Computed values

We ran HSE06 hybrid DFT on Re incorporated on the Zr sublattice (Re(Zr)) (4-fold site) in tetragonal Zr3GeO8 (space group I-42m, #121) (16.7% Re-doped) (remark: doubtful: differences from other cells or methods may come from unequal k-meshes, smearings or other settings) and found that its maximum site-projected spin moment is 1.720 μB.
We ran r2SCAN meta-GGA on trigonal OsRuSrO6(11-20) (space group P312, #149) (film 7.9 angstroms in thickness) (remark: doubtful) and found that its maximum site-projected spin moment is 1.735 μB.
We ran DFT-LDA on the (001) surface of CsVSe2 (space group C2/c) (8.0 Å film) and found that its maximum site-projected spin moment is 2.327 μB.
When monoclinic WNiO4(110) (space group P2/c, #13) (film 7.1 angstroms in thickness) is calculated with HSE06 hybrid DFT (remark: not the ground state), the maximum site-projected spin moment is 1.714 μB.